Computed values

At the transition-state theory on r2SCAN+rVV10 level, the reaction Ru(CO)3(dmbd·H)* + H2 → Ru(CO)2(dmbd·H)(H2)* + CO on methylated amorphous SiO2 (a model of SiOCH), with 2.8 Si-CH3 and 1.4 OH per nm², carrying the product of O-H* + Ru(dmbd)(CO)3 → O-Ru(CO)3(dmbd·H)* (1.45 nm² periodic slab, gas held at 10 Pa) (remark: not checked against measurements; one patch of a glass that a learned potential made; the ligand could probably leave far faster unaided; the saddle may be that of another motion; the slab may have a lower form; with estimated vibrations) shows a log10 of the net rate per site in s⁻¹ at 150 °C, ignoring competing reactions of -13.8, a log10 of the net rate per site in s⁻¹ at 250 °C, ignoring competing reactions of -10.4, a log10 of the net rate per site in s⁻¹ at 350 °C, ignoring competing reactions of -8.1 and a log10 of the net rate per site in s⁻¹ at 450 °C, ignoring competing reactions of -6.5. At the transition-state theory on rev-vdW-DF2//r2SCAN+rVV10 level, the reaction N-H* + AlMe2(OiPr) → N-AlMe(OiPr)* + CH4 (AlMe2(OiPr) = isopropoxodimethylaluminium) on amorphous Si3N4 with 4.3 NH2 and 4.3 NH per nm² (1.16 nm² cell, gas at 10 Pa) (remark: this method missed its lab check on sticking probabilities; its edge-sharing tetrahedra may be unusually reactive; one patch of a glass that a learned potential made; the slab has a lower form; with estimated vibrations) shows a log10 of the net rate per site in s⁻¹ at 150 °C, ignoring competing reactions of -1.3, a log10 of the net rate per site in s⁻¹ at 250 °C, ignoring competing reactions of 1.1, a log10 of the net rate per site in s⁻¹ at 350 °C, ignoring competing reactions of 0.6 and a log10 of the net rate per site in s⁻¹ at 450 °C, ignoring competing reactions of 0.1. According to transition-state theory on HSE06-D3(BJ)//r2SCAN+rVV10, the reaction Ru(tmm)(CO)3 → Ru(tmm)(CO)2* + CO (Ru(tmm)(CO)3 = tricarbonyl(trimethylenemethane)ruthenium) at a full inhibitor layer of acetylacetone (enol) (bound by Hacac + OH* → C5H7O2* + H2O; 3.1 per nm²) on amorphous Ta₂O₅ surface with an OH density of 4.7 nm⁻² (1.27 nm² periodic slab, gas held at 10 Pa) (remark: not checked against measurements; an unconfirmed saddle; one patch of a glass that a learned potential made; the slab has a lower form; with estimated vibrations) has a log10 of the net rate per site in s⁻¹ at 150 °C, ignoring competing reactions of -17.1, a log10 of the net rate per site in s⁻¹ at 250 °C, ignoring competing reactions of -14.0 and a log10 of the net rate per site in s⁻¹ at 350 °C, ignoring competing reactions of -11.9. According to transition-state theory on rev-vdW-DF2//r2SCAN+rVV10, the reaction O-H* + Hf(MeCp)2Me(OMe) → O-Hf(MeCp)2Me* + MeOH (Hf(MeCp)2Me(OMe) = methoxo(methyl)bis(methylcyclopentadienyl)hafnium) on amorphous TiO₂ surface with an OH density of 4.1 nm⁻² (1.46 nm² periodic slab, gas held at 10 Pa) (remark: this method missed its lab check on sticking probabilities; one patch of a glass that a learned potential made; with estimated vibrations) has a log10 of the net rate per site in s⁻¹ at 150 °C, ignoring competing reactions of 4.1, a log10 of the net rate per site in s⁻¹ at 250 °C, ignoring competing reactions of 4.0, a log10 of the net rate per site in s⁻¹ at 350 °C, ignoring competing reactions of 3.4 and a log10 of the net rate per site in s⁻¹ at 450 °C, ignoring competing reactions of 2.5. According to transition-state theory on optB88-vdW//r2SCAN+rVV10, the reaction O-H* + MoO2Cl2 → O-MoO2Cl* + HCl at a full inhibitor layer of (diethylamino)trimethylsilane (bound by SiMe3(NEt2) + H* → SiC3H9* + C4H11N; 2.7 per nm²) on amorphous Al₂O₃ surface with an OH density of 7.2 nm⁻² (1.11 nm² periodic slab, gas held at 10 Pa) (remark: not checked against measurements; one patch of a glass that a learned potential made; the slab has a lower form; with estimated vibrations) has a log10 of the net rate per site in s⁻¹ at 250 °C, ignoring competing reactions of -1.9, a log10 of the net rate per site in s⁻¹ at 400 °C, ignoring competing reactions of -1.8 and a log10 of the net rate per site in s⁻¹ at 550 °C, ignoring competing reactions of -1.6. According to transition-state theory on rev-vdW-DF2//r2SCAN+rVV10, the reaction Ru(tmm)(CO)3 → C7H5O3Ru* + H* (by C-H scission; Ru(tmm)(CO)3 = tricarbonyl(trimethylenemethane)ruthenium) at a full inhibitor layer of acetylacetone (enol) (bound by Hacac → C5H7O2* + ½ H2; 2.5 per nm²), less one molecule per cell, on bare Ru(0001) (1.57 nm² cell, gas at 10 Pa) (remark: not checked against measurements; from a constrained structure, not a true saddle; the rate leaves out the wait in a deeper state, so may be far too fast; the top may be a constrained point on the way into the layer; with estimated vibrations) has a log10 of the net rate per site in s⁻¹ at 150 °C, ignoring competing reactions of 3.0, a log10 of the net rate per site in s⁻¹ at 250 °C, ignoring competing reactions of 2.3 and a log10 of the net rate per site in s⁻¹ at 350 °C, ignoring competing reactions of 1.8. At the transition-state theory on rev-vdW-DF2//r2SCAN+rVV10 level, the reaction RuCp2 → C10H9Ru* + H* (by C-H scission; RuCp2 = bis(cyclopentadienyl)ruthenium) at a full inhibitor layer of ethanol (bound by EtOH → C2H5O* + ½ H2; 4.7 per nm²) on clean Cu(111) (1.48 nm² periodic slab, gas held at 10 Pa) (remark: not checked against measurements; an unconfirmed saddle; assumes that the H is carried off; the inhibitors move aside, over an unknown barrier; with estimated vibrations) shows a log10 of the net rate per site in s⁻¹ at 150 °C, ignoring competing reactions of -15.2, a log10 of the net rate per site in s⁻¹ at 250 °C, ignoring competing reactions of -12.2 and a log10 of the net rate per site in s⁻¹ at 350 °C, ignoring competing reactions of -10.2. According to transition-state theory on HSE06-D3(BJ)//r2SCAN+rVV10, the reaction HfCp2Me2 → Hf(C5H5)2Me* + Me* (HfCp2Me2 = bis(cyclopentadienyl)dimethylhafnium) on amorphous MoO3 with 4.1 OH per nm² (a model of molybdenum's native oxide) (1.46 nm² cell, gas at 10 Pa) (remark: r2SCAN+rVV10 missed its lab check on sticking probabilities; an upper limit; from a constrained structure, not a true saddle; one patch of a glass that a learned potential made; with estimated vibrations) has a log10 of the net rate per site in s⁻¹ at 150 °C, ignoring competing reactions of -4.3, a log10 of the net rate per site in s⁻¹ at 250 °C, ignoring competing reactions of -3.8, a log10 of the net rate per site in s⁻¹ at 350 °C, ignoring competing reactions of -3.5 and a log10 of the net rate per site in s⁻¹ at 450 °C, ignoring competing reactions of -3.3. According to transition-state theory on ωB97M-V//r2SCAN+rVV10, the reaction O-H* + SiMe3(NMe2) → O-SiMe3* + HNMe2 (SiMe3(NMe2) = (dimethylamino)trimethylsilane) on amorphous HfO₂ surface with an OH density of 6.7 nm⁻² (1.19 nm² periodic slab, gas held at 10 Pa) (remark: r2SCAN+rVV10 missed its lab check on sticking probabilities; one patch of a glass that a learned potential made; other bonds change too) has a log10 of the net rate per site in s⁻¹ at 150 °C, ignoring competing reactions of -1.0, a log10 of the net rate per site in s⁻¹ at 250 °C, ignoring competing reactions of -1.4, a log10 of the net rate per site in s⁻¹ at 350 °C, ignoring competing reactions of -1.8 and a log10 of the net rate per site in s⁻¹ at 450 °C, ignoring competing reactions of -2.0. At the transition-state theory on rev-vdW-DF2//r2SCAN+rVV10 level, the reaction AlMe2(OiPr) → AlMe(OiPr)* + Me* (AlMe2(OiPr) = isopropoxodimethylaluminium) on bare Mo(110) (1.12 nm² cell, gas at 10 Pa) (remark: this method missed its lab check on sticking probabilities; a higher saddle may lie on the way) shows a log10 of the net rate per site in s⁻¹ at 150 °C, ignoring competing reactions of 4.4, a log10 of the net rate per site in s⁻¹ at 250 °C, ignoring competing reactions of 4.3, a log10 of the net rate per site in s⁻¹ at 350 °C, ignoring competing reactions of 4.1 and a log10 of the net rate per site in s⁻¹ at 450 °C, ignoring competing reactions of 3.7. According to transition-state theory on rev-vdW-DF2//r2SCAN+rVV10, the reaction [C4H12NSi]* + Hf(NMe2)4 → NMe2* + [C4H12NSi]Hf(NMe2)3* (Hf(NMe2)4 = tetrakis(dimethylamido)hafnium) at a full inhibitor layer of bis(dimethylamino)dimethylsilane (bound by SiMe2(NMe2)2 → SiC4H12N* + C2H6N*; 1.3 per nm²) on clean W(110) (1.48 nm² periodic slab, gas held at 10 Pa) (remark: not checked against measurements; from a constrained structure, not a true saddle; the final products' energy is unknown; with estimated vibrations) has a log10 of the net rate per site in s⁻¹ at 150 °C, ignoring competing reactions of -36.2, a log10 of the net rate per site in s⁻¹ at 250 °C, ignoring competing reactions of -30.6 and a log10 of the net rate per site in s⁻¹ at 350 °C, ignoring competing reactions of -26.7. According to transition-state theory on r2SCAN+rVV10, the reaction O-H* + HfCpCl3 → O-HfCl3* + CpH (HfCpCl3 = trichloro(cyclopentadienyl)hafnium) on native copper oxide modeled as Cu₂O(100) with 5.6 bridging OH nm⁻² (1.43 nm² periodic slab, gas held at 10 Pa) (remark: this method missed its lab check on sticking probabilities; includes a rearrangement of the surface; with estimated vibrations) has a log10 of the net rate per site in s⁻¹ at 150 °C, ignoring competing reactions of 2.3, a log10 of the net rate per site in s⁻¹ at 250 °C, ignoring competing reactions of 3.3, a log10 of the net rate per site in s⁻¹ at 350 °C, ignoring competing reactions of 2.6 and a log10 of the net rate per site in s⁻¹ at 450 °C, ignoring competing reactions of 2.0.